Calculated properties

| formula | symmetry | case | theory | remark | result |
|---|---|---|---|---|---|
| LaCeIr2Ga6 | Amm2 | - | DFT (r2SCAN) | - | density 9.239 g/cm³; mean distance to the nearest neighbour 2.597 Å; lattice constant a 6.071 Å; lattice constant b 6.074 Å; lattice constant c 10.55 Å; mean distance from Ce to its 16 nearest neighbours 3.335 Å |
| Sc6IrO12 | No. 148 | - | mBEEF | doubtful: it includes the strain energy of another functional's geometry | formation energy -3.17 eV per atom |
| ordered Ga0.2Al0.8N | No. 87 | - | r2SCAN+D4 | - | formation energy -1.27 eV per atom |
| chalcopyrite CuGaTe2 | - | (110) surface plane, 6.4-Å-thick slab | hybrid DFT (HSE06) | - | ionization energy 5.45 eV |
| Pd3Se2 | Cmcm | Br substituting for Se (8-fold site), 1 in 12 | r2SCAN+SOC | - | density of states within about 0.4 eV of the Fermi level 0.569 states/eV per atom |
| Pd2AgZn | No. 123 | neutral V_Ag, calculated in a cell of 32 atoms | DFT (r2SCAN) | - | density of states within about 0.4 eV of the Fermi level 0.239 states/eV per atom |
| MgHfTiO5 | Cmc21 | - | DFT (r2SCAN) | doubtful | electron effective mass 2.65 electron masses |
| Y5Ir4Ni | No. 123 | (110) surface plane, 4.7-Å-thick slab | DFT (r2SCAN) | - | work function 3.18 eV |
| LaScB2O6 | No. 148 | - | DFT (r2SCAN) | - | lattice constant a 4.978 Å; lattice constant c 16.52 Å |
| ordered Cd0.25Hg0.75S | No. 221 | - | DFT (PBEsol) | - | reflectance at 589 nm 35.63 %; refractive index at 589 nm 3.880; refractive index at 193 nm 1.168; extinction coefficient at 193 nm 1.615 |
| Pd12In3Sb | No. 123 | - | rev-vdW-DF2 | - | density of states within about 0.4 eV of the Fermi level 0.652 states/eV per atom |
| CdI2-type SiS2 | - | - | hybrid DFT (HSE06) | - | calculated widest gap near the Fermi level 2.255 eV; calculated gap between filled and empty levels 2.255 eV |